First-principles data

formula; system; method; remark; activation energy from the adsorbed state [eV]; transition state energy with respect to the separated reactants [eV]
hydroxylated α-cristobalite SiO₂(101) surface with a single-silanol density of 4.9 OH/nm²; "etch step (*O)2(*S)SiF + HF(g) + NH3(g) → (*O)(*S)SiF2 + *OH + NH3(g) (HF breaking the Si-O back bond, with NH3 as the proton's relay; S in place of one of the site's O neighbours), 1.63 nm² slab cell"; r2SCAN+rVV10; "this method missed its lab check on barriers; a higher saddle may lie on the way; the saddle covers only a later part of the step"; 1.19; -0.56